Relaxed structures from a DFT study of an ordered monolayer of the phosphonic acid C11H26NO3P (R-PO(OH)2 → RPO3H* + H*, R = 11-aminoundecyl, H* on a surface anion) on bare wurtzite ZnO(10-10)

They can include metastable forms, forms that only their symmetry keeps from distorting, and reference structures, such as a clean host or a free molecule. Many lattices were held, and may come from another functional. Learned potentials proposed many of the starting structures, and made any amorphous part.

A slab (22 C, 52 H, 2 N, 30 O, 2 P and 24 Zn atoms), relaxed in rev-vdW-DF2 with the first 24 atoms held:
132
Lattice="-6.4513 5.1962 0 -3.2257 -5.1962 0 0 0 48" pbc="T T F"
O -4.84 -3.225 1
O -8.066 1.972 1
O -4.84 1.972 1
Zn -8.07 0.163 1.344
Zn -4.844 0.163 1.344
Zn -1.618 0.163 1.344
Zn -3.227 -2.618 1.815
Zn -6.453 2.578 1.815
Zn -3.227 2.578 1.815
O -6.457 -0.655 1.964
O -3.231 -0.655 1.964
O -6.457 4.541 1.964
O -3.223 -3.256 3.765
O -6.449 1.941 3.765
O -3.223 1.941 3.765
Zn -6.452 -0.017 3.878
Zn -3.227 -0.017 3.878
Zn -6.452 5.179 3.878
Zn -4.836 -2.64 4.675
Zn -8.061 2.556 4.675
Zn -4.836 2.556 4.675
O -8.065 -0.666 4.758
O -4.839 -0.666 4.758
O -1.613 -0.666 4.758
O -4.836 -3.25 6.606
Zn -8.062 -0.014 6.64
Zn -4.815 -0.047 6.645
O -4.837 1.933 6.574
O -8.087 1.967 6.601
Zn -1.637 -0.039 6.656
Zn -6.447 2.578 7.532
Zn -3.238 -2.655 7.633
O -6.444 -0.689 7.559
Zn -3.238 2.516 7.584
O -6.45 4.565 7.59
O -3.234 -0.658 7.665
Zn -6.376 0.019 9.373
O -6.404 1.966 9.393
O -3.261 -3.267 9.547
Zn -0.071 -0.065 9.484
O -3.261 1.929 9.483
Zn -3.184 -0.056 9.577
O -8.01 -0.606 10.313
Zn -4.862 -2.724 10.542
O -1.602 -0.772 10.456
O -4.866 -0.702 10.487
Zn -8.015 2.464 10.496
Zn -4.81 2.57 10.486
H -7.977 -0.154 11.211
H -5.077 -0.353 11.438
H -1.505 -0.518 11.792
O -7.755 1.331 12.105
O -5.595 2.688 12.222
O -5.533 -3.228 12.275
O -5.566 0.214 12.828
O -1.45 -0.367 12.879
P -6.391 1.53 12.86
P -2.091 0.951 13.404
H -4.288 0.427 13.581
H -3.306 -3.315 14.139
O -3.432 0.64 14.149
H -5.707 3.911 14.499
C -6.735 2.018 14.569
H -7.735 2.482 14.567
C -4.232 -3.597 14.672
H -5.182 -1.642 14.768
H -4.699 2.588 15.093
C -5.716 3.013 15.142
H -6.796 1.099 15.179
H -3.97 -4.436 15.342
C -4.799 -2.411 15.465
H -2.886 -1.467 15.742
H -5.662 -2.753 16.065
C -3.73 -1.803 16.373
H -8.491 0.217 16.478
H -4.64 0.151 16.548
C -6.047 3.401 16.582
H -7.103 3.728 16.648
H -3.326 -2.59 17.042
H -7.309 -0.983 17.006
C -8.37 -0.683 17.113
C -4.206 -0.62 17.214
H -5.967 2.512 17.237
H -2.256 0.298 17.337
H -5.017 -0.945 17.895
C -3.066 -0.008 18.029
H -3.862 1.996 18.236
H -8.089 1.777 18.456
C -8.647 -0.31 18.569
H -2.625 -0.79 18.68
H -6.497 5.114 18.694
H -6.747 0.695 18.833
C -3.463 1.193 18.887
H -4.692 -3.184 19.032
C -7.818 0.88 19.048
H -5.222 4.01 19.215
H -4.292 0.907 19.564
C -2.297 1.736 19.714
H -6.234 -1.431 19.944
H -1.899 0.923 20.354
H -7.611 3.309 20.424
C -7.986 1.184 20.535
C -5.874 -2.256 20.589
H -3.826 -1.579 20.74
H -6.158 2.34 20.686
H -2.609 -3.885 20.768
C -7.223 2.431 20.978
H -7.648 0.312 21.125
H -3.483 2.679 21.268
C -4.685 -1.768 21.417
H -5.283 0.317 21.552
H -4.363 -2.577 22.102
C -4.96 -0.498 22.224
H -0.713 -0.342 22.299
H -2.895 0.097 22.276
C -7.311 2.706 22.478
H -5.612 4.04 22.571
H -1.923 -2.49 22.783
H -5.798 -0.68 22.928
C -6.678 4.04 22.868
C -3.725 -0.039 22.992
H -6.815 1.883 23.029
H -3.414 -0.853 23.682
N -3.926 1.251 23.668
H -3.046 1.549 24.1
H -8.899 0.891 24.152
H -4.609 1.152 24.426
C -6.789 4.363 24.354
N -3.33 -4.593 24.586
H -1.359 -1.067 24.708
H -6.095 3.704 24.919
H -3.243 -4.393 25.586

A slab (22 C, 52 H, 2 N, 30 O, 2 P and 24 Zn atoms), relaxed in rev-vdW-DF2 with the first 24 atoms held:
132
Lattice="-6.4513 5.1962 0 -3.2257 -5.1962 0 0 0 48" pbc="T T F"
O -4.84 -3.225 1
O -8.066 1.972 1
O -4.84 1.972 1
Zn -8.07 0.163 1.344
Zn -4.844 0.163 1.344
Zn -1.618 0.163 1.344
Zn -3.227 -2.618 1.815
Zn -6.453 2.578 1.815
Zn -3.227 2.578 1.815
O -6.457 -0.655 1.964
O -3.231 -0.655 1.964
O -6.457 4.541 1.964
O -3.223 -3.256 3.765
O -6.449 1.941 3.765
O -3.223 1.941 3.765
Zn -6.452 -0.017 3.878
Zn -3.227 -0.017 3.878
Zn -6.452 5.179 3.878
Zn -4.836 -2.64 4.675
Zn -8.061 2.556 4.675
Zn -4.836 2.556 4.675
O -8.065 -0.666 4.758
O -4.839 -0.666 4.758
O -1.613 -0.666 4.758
O -4.834 -3.251 6.609
Zn -8.062 -0.015 6.64
Zn -4.814 -0.049 6.645
O -4.836 1.932 6.577
O -8.087 1.966 6.603
Zn -1.637 -0.041 6.656
Zn -6.447 2.58 7.532
Zn -3.237 -2.656 7.636
O -6.444 -0.69 7.561
Zn -3.237 2.514 7.584
O -6.45 4.566 7.593
O -3.233 -0.659 7.669
Zn -6.374 0.022 9.372
O -6.406 1.969 9.396
Zn -0.074 -0.065 9.488
O -3.258 1.927 9.485
O -3.258 -3.266 9.553
Zn -3.178 -0.059 9.582
O -8.008 -0.603 10.314
Zn -4.864 -2.722 10.542
O -1.6 -0.77 10.468
O -4.865 -0.7 10.49
Zn -8.015 2.466 10.504
Zn -4.811 2.573 10.479
H -7.973 -0.157 11.215
H -5.07 -0.355 11.441
H -1.49 -0.506 11.813
O -7.737 1.336 12.113
O -5.572 2.688 12.226
O -5.523 -3.215 12.285
O -5.553 0.217 12.848
O -1.422 -0.346 12.893
P -6.374 1.535 12.867
P -2.081 0.968 13.414
H -4.28 0.431 13.588
H -3.303 -3.282 14.16
O -3.42 0.644 14.156
H -5.685 3.929 14.48
C -6.718 2.04 14.572
H -7.719 2.502 14.567
C -4.23 -3.572 14.689
H -5.187 -1.621 14.782
H -4.684 2.612 15.101
C -5.7 3.042 15.136
H -6.776 1.127 15.191
H -3.965 -4.41 15.36
C -4.809 -2.39 15.479
H -2.898 -1.448 15.777
H -5.675 -2.737 16.072
C -3.749 -1.781 16.399
H -8.464 0.259 16.436
H -4.659 0.174 16.56
C -6.041 3.453 16.568
H -7.097 3.786 16.617
H -7.306 -0.939 17.017
H -3.355 -2.568 17.074
C -8.366 -0.627 17.094
C -4.234 -0.595 17.232
H -5.974 2.574 17.237
H -2.286 0.324 17.376
H -5.053 -0.917 17.905
C -3.104 0.02 18.06
H -3.909 2.021 18.251
H -8.072 1.853 18.386
C -8.675 -0.22 18.533
H -0.074 0.026 18.623
H -2.67 -0.76 18.719
H -6.768 0.758 18.848
C -3.514 1.223 18.909
C -7.844 0.969 19.013
H -4.748 -3.146 19.077
H -5.283 4.112 19.203
H -4.351 0.937 19.577
C -2.361 1.776 19.749
H -6.315 -1.394 19.949
H -1.17 -1.767 20.352
H -1.971 0.969 20.402
C -8.067 1.316 20.484
C -5.959 -2.209 20.607
H -2.695 -3.717 20.664
H -6.213 2.417 20.679
H -3.92 -1.502 20.789
C -7.284 2.548 20.933
H -7.785 0.449 21.11
H -3.578 2.728 21.275
C -4.789 -1.698 21.45
H -5.412 0.377 21.555
H -4.467 -2.5 22.144
C -5.105 -0.43 22.244
H -0.52 -0.233 22.252
H -3.051 0.21 22.4
C -7.405 2.848 22.426
H -5.556 3.946 22.588
H -2.021 -2.227 22.692
C -6.623 4.092 22.842
H -5.97 -0.618 22.911
H -7.036 1.977 23
C -3.919 0.058 23.069
N -4.207 1.347 23.717
H -3.627 -0.739 23.786
H -3.052 -3.961 24.211
H -3.4 1.657 24.265
C -6.733 4.427 24.331
H -4.978 1.241 24.384
H -1.343 -0.63 24.606
H -8.221 0.298 24.589
N -9.222 0.423 24.769
H -6.375 3.571 24.931

A slab (22 C, 52 H, 2 N, 30 O, 2 P and 24 Zn atoms), relaxed in rev-vdW-DF2 with the first 24 atoms held:
132
Lattice="9.677 0 0 0 5.1962 0 0 0 48" pbc="T T F"
O 1.611 1.972 1
O 4.837 1.972 1
O 8.062 1.972 1
Zn 1.607 0.163 1.344
Zn 4.833 0.163 1.344
Zn 8.059 0.163 1.344
Zn 3.224 2.578 1.815
Zn 6.45 2.578 1.815
Zn 9.676 2.578 1.815
O 3.22 4.541 1.964
O 6.446 4.541 1.964
O 9.671 4.541 1.964
O 0.003 1.941 3.765
O 3.228 1.941 3.765
O 6.454 1.941 3.765
Zn -0.001 5.179 3.878
Zn 3.225 5.179 3.878
Zn 6.45 5.179 3.878
Zn 1.616 2.556 4.675
Zn 4.841 2.556 4.675
Zn 8.067 2.556 4.675
O 1.612 4.53 4.758
O 4.838 4.53 4.758
O 8.064 4.53 4.758
O 1.607 1.947 6.593
O 4.892 1.935 6.569
O 8.073 1.955 6.618
Zn 1.598 5.161 6.641
Zn 4.861 5.153 6.65
Zn 8.044 5.165 6.654
Zn 3.266 2.53 7.523
O 3.223 4.517 7.548
Zn 0.012 2.543 7.608
Zn 6.451 2.529 7.643
O 9.661 4.539 7.617
O 6.455 4.532 7.656
O 3.344 1.902 9.363
Zn 3.202 5.142 9.411
O 6.454 1.942 9.531
O 0.062 1.956 9.539
Zn 0.022 5.173 9.475
Zn 6.397 5.175 9.527
O 1.603 4.464 10.387
O 4.782 4.471 10.419
Zn 1.743 2.476 10.453
Zn 8.08 2.494 10.528
O 8.073 4.516 10.493
Zn 4.773 2.442 10.721
H 4.584 4.779 11.395
H 8.102 5.021 11.357
H 1.571 4.819 11.464
O 2.938 2.103 11.967
O 8.152 1.477 12.205
O 5.86 2.579 12.379
O 1.548 0.101 12.689
O 4.111 5.184 12.765
P 2.851 0.87 12.95
P 6.935 1.791 13.131
H 5.408 0.215 13.358
O 6.384 0.432 13.693
H 1.611 3.216 14.168
H 8.013 3.625 14.195
C 2.896 1.525 14.619
C 7.491 2.726 14.566
H 3.859 2.062 14.692
H 5.55 3.613 14.893
H 0.802 1.89 15.027
C 1.744 2.466 14.969
H 8.236 2.1 15.089
H 2.946 0.669 15.317
C 6.335 3.127 15.497
H 5.885 2.219 15.939
H 0.678 4.834 15.903
H 2.964 3.746 16.196
H 7.409 4.876 16.173
C 2.017 3.18 16.291
H 4.986 0.098 16.563
C 6.768 4.086 16.609
C 0.904 4.126 16.725
H 9.651 3.55 16.892
H 2.194 2.434 17.09
H 7.394 3.548 17.348
C 5.586 4.748 17.319
H 9.562 1.339 17.657
H 4.915 3.974 17.739
H 2.187 0.283 17.816
H 6.726 1.254 18.017
C 1.26 4.898 17.992
H 4.291 1.834 18.264
C 6.002 0.522 18.425
C 0.155 0.638 18.472
H 8.919 0.051 18.68
H 1.505 4.182 18.801
C 4.83 1.275 19.055
H 6.548 5.165 19.215
H 8.808 3.039 19.406
H 4.099 0.549 19.462
H 1.451 2.026 19.504
C 0.542 1.431 19.717
H 5.997 2.957 19.755
H 3.578 3.598 19.966
C 5.254 2.243 20.16
C 9.109 2.35 20.22
H 0.824 0.727 20.524
H 8.214 1.749 20.462
C 4.086 3.022 20.765
H 5.78 1.687 20.961
H 3.327 2.31 21.145
H 8.085 4.77 21.121
H 0.727 3.767 21.221
C 9.504 3.165 21.45
H 5.278 4.664 21.511
H 2.867 0.168 21.64
C 4.501 3.973 21.888
C 8.379 4.077 21.932
H 7.494 3.454 22.159
H 0.11 2.473 22.267
C 3.334 4.779 22.456
H 4.981 3.39 22.699
H 2.545 4.106 22.838
H 9.667 0.283 22.966
H 4.586 1.169 23.213
C 8.751 4.896 23.162
H 2.232 1.9 23.302
N 7.676 0.649 23.497
C 3.748 0.533 23.574
H 6.82 0.139 23.737
H 9.004 4.203 23.995
N 2.589 1.301 24.053
H 7.93 1.201 24.321
H 4.137 5.142 24.426
H 2.854 1.927 24.818

A slab (22 C, 52 H, 2 N, 30 O, 2 P and 24 Zn atoms), relaxed in rev-vdW-DF2 with the first 24 atoms held:
132
Lattice="9.677 0 0 0 5.1962 0 0 0 48" pbc="T T F"
O 1.611 1.972 1
O 4.837 1.972 1
O 8.062 1.972 1
Zn 1.607 0.163 1.344
Zn 4.833 0.163 1.344
Zn 8.059 0.163 1.344
Zn 3.224 2.578 1.815
Zn 6.45 2.578 1.815
Zn 9.676 2.578 1.815
O 3.22 4.541 1.964
O 6.446 4.541 1.964
O 9.671 4.541 1.964
O 0.003 1.941 3.765
O 3.228 1.941 3.765
O 6.454 1.941 3.765
Zn -0.001 5.179 3.878
Zn 3.225 5.179 3.878
Zn 6.45 5.179 3.878
Zn 1.616 2.556 4.675
Zn 4.841 2.556 4.675
Zn 8.067 2.556 4.675
O 1.612 4.53 4.758
O 4.838 4.53 4.758
O 8.064 4.53 4.758
O 4.831 1.946 6.581
O 8.061 1.945 6.592
O 1.623 1.958 6.616
Zn 1.634 5.168 6.648
Zn 4.84 5.164 6.645
Zn 8.064 5.161 6.639
Zn 3.251 2.546 7.615
Zn 6.439 2.521 7.604
Zn 9.664 2.533 7.596
O 0.01 4.528 7.582
O 3.237 4.545 7.635
O 6.455 4.517 7.583
Zn 6.468 5.17 9.43
Zn 9.664 5.165 9.43
Zn 3.266 0.008 9.491
O 6.378 1.925 9.462
O 9.619 1.936 9.503
O 3.286 1.973 9.512
O 1.605 4.445 10.378
O 8.092 4.431 10.388
Zn 1.607 2.444 10.462
O 4.872 4.616 10.475
Zn 7.958 2.426 10.592
Zn 4.798 2.594 10.766
H 1.625 4.962 11.249
H 8.058 4.959 11.267
H 5.049 4.954 11.415
O 1.61 1.198 12.035
O 6.323 2.786 12.088
O 8.051 1.037 12.199
O 3.435 2.895 12.347
O 5.618 0.45 12.875
P 6.729 1.516 12.894
P 2.538 1.897 13.082
H 4.299 0.646 13.533
H 0.825 3.404 13.616
O 3.345 0.844 13.92
C 1.405 2.687 14.23
H 5.627 3.636 14.446
H 0.693 1.898 14.537
H 8.027 2.669 14.479
C 7.106 2.064 14.576
H 2.783 4.104 15.114
H 7.359 1.185 15.197
C 5.991 2.917 15.202
C 1.999 3.404 15.442
H 0.386 4.832 15.449
H 5.131 2.276 15.47
H 2.472 2.668 16.118
H 5.03 0.089 16.218
C 0.903 4.174 16.178
H 7.357 4.294 16.155
C 6.471 3.688 16.434
H 0.132 3.467 16.544
H 2.179 0.53 16.971
C 5.396 4.608 17.014
H 9.434 1.229 17.231
H 6.821 2.984 17.214
H 4.518 4.004 17.315
C 1.402 5.029 17.338
H 6.757 0.837 17.912
C 0.271 0.618 18
H 4.445 1.844 17.957
H 1.898 4.387 18.093
C 5.873 0.24 18.208
H 9.185 5.108 18.382
C 4.792 1.168 18.763
H 1.495 2.234 18.752
H 8.747 2.904 18.998
H 6.223 4.758 19.011
H 3.907 0.568 19.05
C 0.733 1.528 19.134
H 6.125 2.609 19.68
H 3.797 3.584 19.68
C 9.266 2.309 19.777
H 1.244 0.923 19.909
C 5.242 2.003 19.962
H 8.509 1.598 20.164
C 4.14 2.918 20.496
H 0.798 3.941 20.509
H 5.585 1.328 20.771
H 3.262 2.312 20.786
H 8.064 4.614 20.772
C 0.046 3.231 20.903
H 3.136 0.168 21.339
H 5.449 4.371 21.43
C 8.579 4.011 21.547
H 0.568 2.639 21.68
C 4.558 3.77 21.694
H 7.823 3.302 21.934
C 3.433 4.691 22.165
H 0.127 0.437 22.298
H 2.549 4.074 22.41
H 7.433 1.154 22.533
H 4.865 3.105 22.524
C 9.045 4.925 22.678
H 4.741 0.893 23.167
C 7.907 0.524 23.307
C 3.8 0.349 23.372
H 9.536 4.306 23.456
N 2.756 1.349 23.635
H 7.123 5.016 23.662
H 1.846 0.904 23.787
H 4.008 4.873 24.237
N 8.411 1.42 24.362
H 2.964 1.896 24.474
H 7.662 2.023 24.711
H 8.74 0.871 25.161

A slab (11 C, 26 H, 1 N, 19 O, 1 P and 16 Zn atoms), relaxed in rev-vdW-DF2 with the first 16 atoms held:
74
Lattice="6.4513 0 0 0 5.1962 0 0 0 48" pbc="T T F"
O 1.611 1.972 1
O 4.837 1.972 1
Zn 1.607 0.163 1.344
Zn 4.833 0.163 1.344
Zn 3.224 2.578 1.815
Zn 6.45 2.578 1.815
O 3.22 4.541 1.964
O 6.446 4.541 1.964
O 0.003 1.941 3.765
O 3.228 1.941 3.765
Zn 3.225 5.179 3.878
Zn 6.45 5.179 3.878
Zn 1.616 2.556 4.675
Zn 4.841 2.556 4.675
O 1.612 4.53 4.758
O 4.838 4.53 4.758
O 1.588 1.946 6.596
O 4.871 1.945 6.593
Zn 4.879 5.16 6.649
Zn 1.576 5.16 6.651
Zn 3.231 2.525 7.539
O 3.228 4.514 7.523
Zn 0.002 2.55 7.632
O 0.001 4.548 7.696
O 3.242 1.91 9.41
Zn 3.231 5.142 9.36
O 0.004 1.948 9.537
Zn 6.45 5.172 9.608
O 1.659 4.481 10.417
O 4.795 4.47 10.429
Zn 1.649 2.461 10.51
Zn 4.82 2.451 10.542
H 2.051 4.737 11.349
H 4.4 4.734 11.354
O 1.958 2.044 12.334
O 3.215 5.033 12.349
O 4.555 1.988 12.369
P 3.233 1.311 12.831
H 5.651 5.011 14.388
C 3.156 1.397 14.634
H 2.08 1.476 14.869
H 3.619 2.358 14.916
H 3.312 4.488 15.041
C 5.289 0.087 15.398
C 3.766 0.227 15.408
H 5.76 1.058 15.646
H 1.226 3.749 15.654
H 5.266 3.251 16.139
C 5.71 4.225 16.422
H 3.443 0.329 16.461
C 0.76 4.046 16.613
H 1.212 5.02 16.885
H 3.129 2.631 17.105
H 0.696 2.025 17.381
H 5.258 4.481 17.401
C 1.083 3.014 17.697
C 2.571 2.89 18.022
H 2.963 3.876 18.338
H 4.849 1.4 18.358
H 0.529 3.266 18.622
H 2.415 0.886 18.816
C 2.877 1.852 19.102
C 4.373 1.644 19.327
H 0.187 0.137 19.493
H 4.839 2.587 19.667
H 4.24 4.779 20.01
H 2.39 2.147 20.052
C 4.698 0.537 20.331
C 6.2 0.339 20.487
H 0.196 1.289 20.843
H 4.252 0.784 21.315
N 0.053 4.375 21.344
H 1.066 4.246 21.417
H 6.165 4.544 22.295

A slab (11 C, 26 H, 1 N, 19 O, 1 P and 16 Zn atoms), relaxed in rev-vdW-DF2 with the first 16 atoms held:
74
Lattice="6.4513 0 0 0 5.1962 0 0 0 48" pbc="T T F"
O 1.611 1.972 1
O 4.837 1.972 1
Zn 1.607 0.163 1.344
Zn 4.833 0.163 1.344
Zn 3.224 2.578 1.815
Zn 6.45 2.578 1.815
O 3.22 4.541 1.964
O 6.446 4.541 1.964
O 0.003 1.941 3.765
O 3.228 1.941 3.765
Zn 3.225 5.179 3.878
Zn 6.45 5.179 3.878
Zn 1.616 2.556 4.675
Zn 4.841 2.556 4.675
O 1.612 4.53 4.758
O 4.838 4.53 4.758
O 1.644 1.949 6.594
O 4.815 1.95 6.597
Zn 1.655 5.164 6.646
Zn 4.805 5.165 6.646
Zn 0.005 2.53 7.543
O 0.004 4.518 7.516
Zn 3.227 2.556 7.632
O 3.23 4.554 7.687
O 0.006 1.92 9.417
Zn 0.012 5.153 9.35
O 3.218 1.959 9.539
Zn 3.228 5.184 9.595
O 1.578 4.487 10.413
O 4.887 4.48 10.404
Zn 1.587 2.476 10.545
Zn 4.864 2.465 10.519
H 5.28 4.748 11.327
H 1.163 4.762 11.34
O 5.118 2.005 12.347
O 0.031 5.064 12.301
O 1.264 2.078 12.382
P 6.431 1.327 12.827
C 6.351 1.29 14.628
H 2.4 2.71 14.694
H 1.838 0.288 14.771
H 5.602 0.507 14.846
H 5.921 2.25 14.962
C 1.227 1.006 15.349
C 2.029 2.275 15.64
H 1.348 3.03 16.083
H 4.281 3.83 16.081
H 3.905 1.323 16.164
H 1.001 0.505 16.309
C 3.188 2.038 16.607
C 3.906 3.327 16.996
H 3.169 4.028 17.438
H 2.804 1.547 17.524
H 5.866 2.543 17.494
H 5.897 5.089 17.61
C 5.062 3.132 17.977
C 5.628 4.458 18.48
H 4.725 2.521 18.838
H 1.197 3.779 18.846
H 1.107 1.116 18.991
H 4.838 5.018 19.016
C 0.394 4.318 19.389
C 0.92 0.472 19.873
H 2.926 2.33 20.136
H 2.977 5.023 20.125
H 0.137 3.681 20.259
H 0.128 0.978 20.458
C 2.206 0.379 20.693
C 2.761 1.75 21.061
H 1.996 2.307 21.644
H 2.021 4.989 21.616
N 4.058 1.64 21.748
H 4.454 2.568 21.916
H 3.938 1.199 22.664

A slab (11 C, 26 H, 1 N, 19 O, 1 P and 16 Zn atoms), relaxed in rev-vdW-DF2 with the first 16 atoms held:
74
Lattice="-3.2257 5.1962 0 -3.2257 -5.1962 0 0 0 48" pbc="T T F"
O -4.84 1.972 1
O -1.615 1.972 1
Zn -4.844 0.163 1.344
Zn -1.618 0.163 1.344
Zn -3.227 -2.618 1.815
Zn -3.227 2.578 1.815
O -3.231 -0.655 1.964
O -3.231 4.541 1.964
O -3.223 -3.255 3.765
O -3.223 1.941 3.765
Zn -3.227 -0.017 3.878
Zn -3.227 5.179 3.878
Zn -4.836 2.556 4.675
Zn -1.61 2.556 4.675
O -4.839 -0.666 4.758
O -1.613 -0.666 4.758
Zn -1.613 -0.032 6.64
O -1.627 1.95 6.59
O -4.837 1.955 6.603
Zn -4.838 -0.027 6.653
Zn -3.238 -2.623 7.557
O -3.222 -0.631 7.621
Zn -3.225 2.525 7.617
O -3.227 4.515 7.58
O -3.285 -3.251 9.422
Zn -0.086 -0.031 9.433
Zn -3.131 -0.04 9.519
O -3.214 1.946 9.545
O -4.85 -0.66 10.355
Zn -1.668 -2.664 10.462
O -1.586 -0.719 10.494
Zn -1.614 2.534 10.537
H -4.905 -0.155 11.219
H -1.16 -0.385 11.873
O -5.243 1.353 12.013
O -4.349 -2.845 12.417
O -0.71 -0.151 12.806
P -3.321 -3.897 12.866
H -4.204 0.448 14.08
C -2.789 -3.666 14.568
H -2.401 -2.632 14.62
C -4.908 0.521 14.927
H -5.351 -0.485 15.047
H -3.656 -3.733 15.247
H -2.345 -0.163 15.538
H -3.691 1.919 16.033
C -4.112 0.904 16.174
C -2.974 -0.08 16.447
H -3.395 -1.092 16.616
H -3.556 4.425 17.008
H -4.777 0.965 17.057
H -1.669 1.314 17.467
C -2.099 0.307 17.638
C -0.97 -0.687 17.909
H -1.399 -1.697 18.066
H -4.807 -1.423 18.489
H -2.73 0.403 18.544
H -2.894 -4.506 18.953
C -3.332 4.882 19.113
C -5.443 -1.321 19.39
H -2.667 2.881 19.574
H -2.782 -1.974 19.905
H -0.748 -0.23 20.011
H -4.152 0.072 20.434
C -4.566 -0.945 20.584
C -3.42 -1.93 20.807
H -3.835 -2.948 20.941
H -5.201 -0.9 21.491
H -2.148 -0.562 21.891
C -2.543 -1.589 22.005
H -4.944 1.72 22.115
N -4.62 2.691 22.08
H -3.171 -1.586 22.923
H -4.074 2.853 22.928

A slab (22 C, 52 H, 2 N, 46 O, 2 P and 40 Zn atoms), relaxed in rev-vdW-DF2 with the first 40 atoms held:
164
Lattice="3.2257 10.3924 0 -6.4513 5.1962 0 0 0 48" pbc="T T F"
O -1.615 1.972 1
O -4.84 7.168 1
O -1.615 7.168 1
O 1.611 7.168 1
O -1.615 12.364 1
Zn -4.844 5.359 1.344
Zn -1.618 5.359 1.344
Zn 1.607 5.359 1.344
Zn -1.618 10.555 1.344
Zn 1.607 10.555 1.344
Zn -0.001 2.578 1.815
Zn -3.227 7.774 1.815
Zn -0.001 7.774 1.815
Zn -3.227 12.97 1.815
Zn -0.001 12.97 1.815
O -3.231 4.541 1.964
O -0.005 4.541 1.964
O -3.231 9.737 1.964
O -0.005 9.737 1.964
O -3.231 14.933 1.964
O 0.003 1.941 3.765
O -3.223 7.137 3.765
O 0.003 7.137 3.765
O -3.223 12.333 3.765
O 0.003 12.333 3.765
Zn -3.227 5.179 3.878
Zn -0.001 5.179 3.878
Zn -3.227 10.376 3.878
Zn -0.001 10.376 3.878
Zn -3.227 15.572 3.878
Zn -1.61 2.556 4.675
Zn -4.836 7.752 4.675
Zn -1.61 7.752 4.675
Zn 1.616 7.752 4.675
Zn -1.61 12.948 4.675
O -4.839 4.53 4.758
O -1.613 4.53 4.758
O -4.839 9.726 4.758
O -1.613 9.726 4.758
O 1.612 9.726 4.758
O -1.622 1.95 6.619
Zn 1.587 5.182 6.64
O -4.841 7.133 6.576
O -1.583 7.133 6.593
O 1.597 7.159 6.594
Zn -1.606 10.357 6.649
O -1.631 12.337 6.585
Zn -1.605 5.146 6.659
Zn -4.84 5.152 6.651
Zn 1.588 10.349 6.663
Zn -3.216 7.745 7.519
Zn 0.022 2.542 7.565
O -3.23 4.514 7.596
O 0.01 4.53 7.634
Zn 0.008 7.759 7.62
O -3.242 9.731 7.567
Zn -0.039 12.918 7.578
Zn -3.241 12.959 7.573
O -3.229 14.947 7.604
O -0.023 9.752 7.654
O -3.241 7.156 9.392
Zn -3.238 10.382 9.405
O -3.228 12.336 9.439
O 0.032 1.915 9.494
Zn -3.157 5.187 9.469
Zn -0.072 5.177 9.533
O 0.033 7.144 9.518
Zn 3.118 10.31 9.51
O -0.074 12.302 9.516
Zn 0.046 10.303 9.599
Zn -1.631 2.662 10.129
O -4.829 4.535 10.4
O -1.634 4.507 10.44
Zn -1.619 7.651 10.433
O -4.841 9.681 10.442
O -1.673 9.677 10.428
Zn -4.809 7.682 10.496
O 1.61 9.697 10.495
Zn -1.664 12.904 10.527
Zn 1.64 7.787 10.586
H -4.8 5.005 11.276
H -4.775 10.213 11.291
H -1.909 9.902 11.405
O 1.926 6.599 12.12
O -4.48 6.66 12.129
O -1.928 7.097 12.24
O -2.091 12.625 12.382
O -2.699 10.172 12.754
P -3.169 11.635 12.893
P -3.215 6.844 13.023
H -3.228 4.515 13.253
H -3.156 8.929 13.613
H -0.878 5.383 13.897
C -3.043 5.331 13.977
O -3.449 8.035 14.034
H -1.595 3.013 14.238
C -1.667 5.134 14.63
C -3.481 12.035 14.63
H -3.864 13.072 14.639
H -3.86 5.287 14.718
H -1.51 10.011 14.791
H -4.313 11.385 14.961
C -1.486 3.691 15.109
H 0.684 3.708 15.112
H -1.425 12.483 15.174
H 0.007 1.327 15.285
H -1.547 5.837 15.475
C -2.267 11.883 15.565
H -2.308 3.425 15.802
C -0.144 3.424 15.789
C -1.833 10.429 15.759
H -0.091 8.332 15.908
H -2.712 9.83 16.069
C 0.023 1.958 16.197
H -4.274 7.169 16.382
H -5.096 4.752 16.519
H 0.19 10.783 16.452
H -2.535 12.322 16.544
H -0.052 4.07 16.685
H -0.855 1.644 16.797
C -0.708 10.217 16.769
C -0.36 8.733 16.905
C -5.151 6.869 16.987
H 1.167 6.451 17.113
H -1.272 8.181 17.21
C -5.013 5.404 17.413
H -2.849 5.403 17.487
H 1.709 8.886 17.534
H -3.628 2.998 17.651
H -0.999 10.624 17.756
H -5.126 7.516 17.886
C 0.766 8.426 17.892
H -5.862 5.126 18.067
C -3.698 5.107 18.136
C 0.973 6.924 18.096
H -3.894 9.863 18.138
C -3.533 3.644 18.545
H 0.032 6.475 18.471
H -1.366 3.651 18.562
H 1.091 11.649 18.724
H -3.408 12.265 18.72
H 0.554 8.909 18.866
H -3.622 5.743 19.037
H -2.549 8.004 19.06
C -4.34 11.767 19.053
C -2.197 3.359 19.235
C -4.101 10.26 19.152
H -1.139 13.75 19.219
H 1.415 4.571 19.486
C -2.027 1.887 19.625
H 0.03 1.778 19.669
H -2.025 10.37 19.77
H -2.1 3.994 20.136
H 1.89 6.98 20.058
C -2.719 8.347 20.096
C -2.957 9.862 20.085
N -0.76 1.523 20.27
H 0.378 11.984 20.304
H -3.64 7.838 20.438
H -0.727 8.281 20.619
N -1.608 7.852 20.915
H -0.642 2.045 21.142
H -3.168 10.211 21.114
H -1.743 8.107 21.897
